{"formula": "AlNiMoW", "sg": "F-43m", "xc": "PET-OMat-S (machine-learned potential)", "average volume per atom [Å³/atom]": 14}
{"formula": "AgPdSc2", "sg": "P4/mmm", "xc": "RPA@r²SCAN", "formation energy per atom [eV atom⁻¹]": -0.6}
{"formula": "Ni4Pt3MnFe", "sg": "Imm2", "xc": "PBEsol+DMFT", "calculated E_gap [eV]": 0.0}
{"formula": "Zn3Se2Te", "sg": "Imm2", "xc": "LDA", "remark": "without LO-TO splitting", "ω_max(Γ) [1/cm]": 228}
{"formula": "CdZnMg3", "sg": "Cm", "xc": "r²SCAN", "calculated E_gap [eV]": 0.0}
{"formula": "SnPb3", "sg": "Pm-3m", "xc": "LAK", "average volume per atom [Å³/atom]": 34}
{"formula": "YMn2Ga2C", "sg": "P4/mmm", "xc": "HISS", "C13 [GPa]": 51.56, "C33 [GPa]": 147.5, "C44 [GPa]": 66.31, "largest atomic spin magnetic moment [μB]": 3.510, "ν (Hill average)": 0.217, "polycrystalline P-wave velocity [km/s]": 5.511}
{"formula": "W10MoNb", "sg": "P-1", "xc": "PET-MAD-S 1.6 (machine-learned potential)", "compression modulus [GPa]": 220}
{"formula": "BaScGeF", "sg": "P4/nmm", "case": "on the lattice of BaAlGeF", "xc": "r²SCAN", "DOS within ~0.2 eV of EF [states/eV per atom]": 0.322}
{"formula": "Al2GaP3", "sg": "I-4m2", "xc": "DD-r²SCANH", "calculated E_gap [eV]": 2.4}
{"formula": "rhombohedral BiFeO3", "sg": "R3c", "case": "-3% biaxial strain in the (0001) plane, other dimensions held", "xc": "PBEsol", "total magnetic moment per atom [Bohr magnetons per atom]": 0.0, "expt.": "BiFeO3 (perovskite): saturation moment per atom 0.01 μB (in a saturating field, 5 K, weak ferromagnetism of canted antiferromagnet, epitaxial film, SQUID magnetometry)"}
{"formula": "ZnCu2GeS2Se2", "sg": "Fmm2", "xc": "optB88-vdW", "average volume per atom [Å³/atom]": 21}
{"formula": "CsKS", "sg": "P42/mmc", "xc": "HSE06", "minimum optical phonon frequency ω_min at the Γ point (imaginary modes negative) [1/cm]": 40.54}
{"formula": "Zr2NbMoC3", "sg": "R3m", "xc": "r²SCAN+D3(BJ)+SOC", "DOS within ~0.2 eV of EF [states/eV per atom]": 0.456}
{"formula": "Zn2Cu4Y", "sg": "I4/mmm", "case": "(001) in-plane biaxial strain of +0.75%", "xc": "HSE06", "average volume per atom [Å³/atom]": 15}
{"formula": "GaInAlBAs4", "sg": "Pm", "xc": "HSE06", "average volume per atom [Å³/atom]": 22}